DFT results

CH2 adsorbed on Mo(110) by rev-vdW-DF2 -> smallest bond length between C of the adsorbate and Mo of the surface 2.17 Å, smallest bond length between H of the adsorbate and Mo of the surface 2.02 Å, maximum C–H bond distance in the adsorbate 1.16 Å